At the r²SCAN+rVV10 level, the clean Ta(110) surface with adsorbed CH3CO2H (undissociated, 0.81 molecules/nm²) (remark: this method missed its lab check; at best metastable, as a reacted form is lower in r2SCAN+rVV10) shows an adsorption energy, defined as E(adsorbate/surface) − E(surface) − E(free adsorbate) of -2.77 eV.

At the scalar-relativistic r²SCAN level, a single gas-phase pair of neutral Br and Rh atoms (lowest electronic state found, positive when Rh carries the partial positive charge) (remark: the basis may hold a barely bound electron too tightly) shows a μ at 0.35 Å separation of -1.94 D and a μ at 0.4 Å separation of 0.08 D.

At the r²SCAN+rVV10 on r²SCAN geometries level, amorphous Al2SiO5 with one added Li atom (E_F at midgap) (remark: not checked against measurements; a learned potential made the glass) shows a lowest-energy charge state of 1 e.

According to r2SCAN, F on O's site in amorphous In-Ga-Zn oxide (In:Ga:Zn = 1:1:2) (at an O site originally bonded to Zn at 1.94 Å, Zn at 2.00 Å, In at 2.12 Å, Ga at 2.14 Å) (remark: a learned potential made the glass; not checked against measurements; one site in one model; includes a lasting rearrangement of the glass; in a larger cell the conduction band may take its electrons) has a (+/-) defect level below the bottom of the conduction band of -0.75 eV.

According to PBE0-D3(BJ)/SMD//B3LYP-D4 with 12 explicit outer waters, I⁻ coordination to aqueous [AgI2(H2O)]⁻ that releases H2O and forms [AgI3]²⁻ (remark: the same calculation in ωB97M-V/SMD missed its lab check; the method's mean absolute error on like measurements is 2.2 log units) has a log10 of the complex formation constant at 25 °C of 0.3.

According to LC-ωPBE-D3(BJ)/SMD//B3LYP-D4, H2PO4⁻-mediated Si–N bond breaking in the Si(NH2)3-N(SiH3)2 cluster model of silicon nitride in water (3 additional explicit water molecules, 1 M etchant, associative mechanism) (remark: this method missed its lab check) has a ΔG_RC relative to isolated reactants (T = 25 °C) of 7.1 kJ mol⁻¹, a G(TS1) − G(separated reactants) for Si–O formation at 25 °C of 32.6 kJ mol⁻¹, a Gibbs free energy of the first intermediate (adduct) relative to the separated reactants at 25 °C of -19.0 kJ mol⁻¹, a TS2 free energy referenced to the free reactants (H-transfer step, T = 25 °C) of 5.7 kJ mol⁻¹, a second-intermediate free energy referenced to the free reactants (adduct, 25 °C) of 1.1 kJ mol⁻¹ and a Gibbs free energy change from the isolated reactants to transition state 3 (silicon–nitrogen bond scission) at 25 °C of 7.4 kJ mol⁻¹.

At the HSE06 level, a N atom occupying an O lattice site (N_O) in m-hafnium dioxide (3-fold Hf-coordinated O site, mean distance 2.08 Å, total magnetic moment 1 μB for q = 0 and 0 μB for q = -1, metastable configuration for q = -1) (remark: one charge is never the lowest (negative U); the host also self-traps holes; such values missed their lab check) shows an emission FWHM at 0 K for hole capture in charge state -1 of 0.52 eV.

According to LDA on r²SCAN+rVV10 geometries, a freestanding ZrO2 membrane with (010) faces and 6 cation layers, derived from the antipolar orthorhombic Pbca polymorph (Miller indices referred to a 10.1 × 5.3 × 5.1 Å cell, under +3% biaxial strain, clean surfaces) (remark: not checked against measurements; it may have no barrier to the lower form; only metastable) has a γ_surf (mean of both faces, relative to the equally strained crystal) of 1.5 J/m², an energy above the unstrained bulk P21/c phase of 570.6 meV per cation and a vacuum-level difference ΔE_vac between the two sides (absolute value) of 0.00 eV.

At the PBEsol level, a 6-atom Ti cluster on bare β-Mo2N(001) (unreacted with the surface) (remark: the same calculation in r2SCAN+rVV10 missed its lab check; rests on an intact structure that is metastable against reacting with the surface) shows an energy of the heaped or upright form less the flat-lying form of 0.93 eV.

According to r2SCAN, an O atom (bonded to 2 Ga and 2 Zn; 2.68 Å from the defect) at interstitial H (charge -1; as a hydroxyl; nearest metals Zn at 2.4 Å, Zn at 2.5 Å, Zn at 2.6 Å, Zn at 2.8 Å and Ga at 2.8 Å) in non-crystalline Ga-Zn oxide of metal composition Ga:Zn = 2:1 (remark: such values missed their lab check; a learned potential made the glass; metals trap two of the electrons, and in HSE06 such forms are almost never as stable as charge +1; includes a lasting rearrangement of the glass) has a ¹⁷O NMR quadrupolar coupling parameter C_Q of -3.72 MHz and an asymmetry η_Q of the quadrupole coupling tensor of 0.47.

At the PBEsol level, the band of the Ge-H stretch of GeH2 bonded to two Si (the lower in wavenumber of 2 such; one mode per cell) at the reacting site before the step Cl* + H* → HCl(g) (with one atom from each of two neighbouring top atoms that aren't dimerised (GeH-Cl and GeH-H); each site atom also has an outer H) on otherwise H-passivated Si(001)-(2×1) surface (computational cell 2.4 nm² in area) (remark: not checked against measurements; rough, from few k-points) shows an in-plane IR intensity per cell (x + y) of 240 km/mol.

At the optB88-vdW on rev-vdW-DF2 geometries level, an ordered monolayer of the thiol C8H18S (R-SH → RS* + H*, R = octyl, H* on a surface anion) on bare m-WO3(001) surface (Γ = 1.84 molecules nm⁻², 1/cell) (remark: this kind of calculation missed its lab check; such changes were mostly too negative; protons moved, so the layer isn't quite the equation's product) shows a change in work function after coating, taken as the vacuum-level step with band bending neglected of -1.21 eV.

According to r2SCAN, L12 Ag3In (remark: not checked against measurements) has a contribution of open sheets to the total Fermi surface area of 49 %, a closed hole pocket share of the Fermi surface area of 49 % and a closed electron pocket share of the Fermi surface area of 2 %.

At the r²SCAN+rVV10 level, the reaction O-SiMe(OMe)2* + H2O → O-SiMe(OH)(OMe)* + MeOH (co-reactant's ligand exchange; following O-H* + SiMe(OMe)3 → O-SiMe(OMe)2* + MeOH; the grafted Si is bonded to one O of the surface) on amorphous SiO2 with 4.1 OH groups per square nanometer (slab model with a 1.45 nm² lateral cell) (remark: one patch of a glass that a learned potential made) shows a change in activation energy on including ZPE, with the adsorbed state as the initial state of -0.05 eV, a ZPE correction to the transition state energy, referenced to the separated reactants of 0.05 eV, a zero-point correction to E_ads before reaction of 0.10 eV and a ΔZPE of reaction (separated reactants → separated products) of 0.05 eV.

According to BEEF-vdW on rescaled rev-vdW-DF2 geometries, atomic F on the Al/Sc-terminated Al3Sc(111) surface (1.1 F atoms/nm², most stable site) (remark: the same calculation in rev-vdW-DF2 missed its lab check on pure metals) has an adsorption energy (F taken from gaseous HF minus ½ H2, negative if exothermic) of -1.78 eV.

At the r2SCAN level, Ru segregant at the Σ3 (111)[1-10] STGB in bcc Mo (Γ = 1/0.69 atoms/nm²) (remark: only its sign was checked against measurements) shows a free-surface minus interface segregation energy per solute atom (Rice-Wang, negative = embrittling), with the most stable site on either fracture surface of 0.33 eV and a segregation-induced change in ideal work of fracture per unit area, solute at its most stable site on either fracture surface of 0.08 J/m².

According to r²SCAN+rVV10, the etch step HF(g) → F (on 1 Ti) + H (on 1 O) (HF splitting its H-F bond, starting over Ti and O) on bare anatase TiO2(101) (1.16 nm² cell) has a ZPE(TS) − ZPE(adsorbed state) of -0.11 eV, a ZPE correction to the transition-state energy (vs. separated reactants) of -0.03 eV, a ΔZPE of adsorption before reaction of 0.07 eV and a difference in zero-point vibrational energy between the product and the separated reactants of 0.08 eV.

According to scalar-relativistic Hartree-Fock, a single gas-phase pair of neutral K and Bi atoms (head-on impact, CM-frame energies, lowest electronic state obtained) (remark: not checked against measurements) has an internuclear separation at closest approach for E = 300 eV of 0.905 angstrom, an internuclear separation at closest approach for E = 1000 eV of 0.646 angstrom and an internuclear separation at closest approach for E = 3000 eV of 0.4513 angstrom.

At the rev-vdW-DF2 level, CuCl adsorbed on Al-terminated θ-CuAl2(001) precovered with 3.4 CH3CH(CH2)CH3 per nm² (1.46 nm² cell) (remark: this method missed its lab check on clean surfaces; the surface itself rearranges) shows an energy of adsorption (negative = exothermic) of -3.28 eV.

According to transition-state theory on RPBE//r²SCAN+rVV10, the reaction H2(g) + Cl* → H* + HCl(g) (exchange with a surface group; the two bonds swap partners) at a surface Ge atom next to Ge on Cl-covered Si(001)-2×1 (slab model with a 2.36 nm² lateral cell) (remark: not checked against measurements) has a log10 of the reaction rate per free site in s⁻¹ from the gas at 1 Torr and 400 °C of -12.5, a log10 of the reaction rate per free site in s⁻¹ from the gas at 1 Torr and 600 °C of -8.7, a log10 of the reaction rate per free site in s⁻¹ from the gas at 1 Torr and 800 °C of -6.2 and a log10 of the reaction rate per free site in s⁻¹ from the gas at 1 Torr and 1000 °C of -4.6.

At the rev-vdW-DF2 level, the reaction Rh(C2H4)2Cp(g) + 2 Al(C2H5)3(g) → RhAl(s) + Al(C2H5)2Cp(g) + 5 C2H4(g) + C2H6(g) + H2(g) (remark: this method missed its lab check, putting depositions too far uphill) shows an E_elec(products) − E_elec(reactants) of -0.23 eV, a reaction free energy at 200 °C with each gas at 1 bar of -3.80 eV, a reaction free energy at 300 °C with each gas at 1 bar of -4.46 eV and a reaction free energy at 400 °C with each gas at 1 bar of -5.11 eV.

At the r²SCAN+rVV10 level, an O atom (bonded to O, and to Si of the surface) of intact adsorbed O2 on pristine β-Si3N4(0001) (surface concentration Γ = 0.67 nm⁻²) (remark: the surface is metastable, as it has a lower form; at best metastable, as a reacted form is lower) shows an O-O bond distance of 1.49 angstrom, an adsorbate–substrate bond distance d(O–Si) of 1.69 angstrom and a vertical distance above the highest heavy atom of the adsorbate-free surface of 1.0 angstrom.

According to r2SCAN, P21/c HfO2 with 3.12% of the cations replaced by Ba, charge-balanced by O vacancies at 1.56% site concentration (coherent with the (111) plane of the polar phase at +3% biaxial strain, in its own most stable orientation, one SQS supercell (Hf31BaO63)) (remark: not checked against measurements) has a total energy relative to the ferroelectric orthorhombic (Pca2_1) film of -48.2 meV per formula unit.

According to HSE06, a Ga atom occupying an In lattice site (Ga_In) in wurtzite indium(III) nitride (space group P63mc) (electrically neutral) has an on-site IFC of Ga (softest axis) of 14.2 eV/Å², an on-site force constant of Ga along the intermediate principal axis of 14.5 eV/Å² and a largest eigenvalue of the on-site force-constant matrix of Ga of 14.5 eV/Å².

According to optB88-vdW on rev-vdW-DF2 geometries, an ordered monolayer of the thiol C12H23F3S (R-SH → RS* + ½ H2, R = 12,12,12-trifluorododecyl) on bare W(110) (4.72 molecules per nm², 1 per cell) (remark: this kind of calculation missed its lab check; such changes were mostly too negative; noisy by about 0.05 eV) has a work function shift relative to the uncoated surface of -0.75 eV.

According to HSE06, a Zn atom occupying a Be lattice site (Zn_Be) in wurtzite beryllia (remark: this charge state isn't settled) has a r_min(Zn–O), charge state q = 0 of 1.87 angstrom, a displacement of Zn from the lattice site in charge state 0 of 0.01 angstrom, a r_min(Zn–O), charge state q = -2 of 1.97 angstrom and a displacement of Zn from the lattice site in charge state -2 of 0.16 angstrom.

According to r²SCAN+rVV10, wurtzite GaN with Hf on 12.5% of the cation sites and compensating vacancies on 4.17% of the cation sites (stress-free, one quasi-random Ga40Hf6N48 cell) (remark: not checked against measurements) has a lattice parameter a of 3.236 angstrom and a c of 5.156 angstrom.

At the binary-encounter-Bethe (BEB) theory on Hartree-Fock orbitals with an ωB97M-V threshold level, gaseous SeCl(SMe) (name: chloro(methanethiolato)selenium) (remark: not checked against measurements) shows a maximum of the total ionization cross section σ_ion(E) for electron collisions of 13.5 Å² and an electron energy at which the ionization cross section peaks of 66 eV.

At the B2GP-PLYP-D3(BJ)//ωB97X-D3(BJ) level, the gas-phase dissociation iPr → CMe2 + H (parent molecule: isopropyl radical) (remark: not checked against measurements; a ground state's spin is unsure) shows a 0 K bond dissociation energy of 4.43 eV.

According to r²SCAN-D4//ωB97X-D3(BJ), gaseous LaEtCl2 (name: dichloro(ethyl)lanthanum) (remark: not checked against measurements) has a first vertical ionization energy of 8.35 eV, an ionization energy (adiabatic) of 7.38 eV, a VEA of 0.87 eV, an adiabatic EA of 1.02 eV and an anion vertical detachment energy of 1.21 eV.

At the RPBE on rescaled rev-vdW-DF2 geometries level, Si-terminated IrSi(011) with one Ir atom 0.8 Å below the surface replaced by Cu (unit cell with b < a < c) (remark: the same calculation in rev-vdW-DF2 missed its lab check on pure metals) shows an energy to replace one iridium atom with copper using the elemental solids as reservoirs of 0.54 eV and a segregation energy ΔE_seg referenced to a like site 3.5 Å beneath the surface (negative values favour this site) of -0.17 eV.

According to DD-PBE0 on r²SCAN+rVV10 geometries, the 4-formula-unit perovskite SrTiO3 cell containing 2 Na in place of Sr and 1 vacant O site (lowest-energy configuration found, relaxed to zero stress, space group Cm) (remark: not checked against measurements) has a theoretical electronic band gap of 4.4 eV.